DFT (r2SCAN) predicts that Na4CaBi2 [R-3m] (remark: doubtful: it includes the strain energy of another functional's geometry) has a formation enthalpy of -0.61 eV/atom.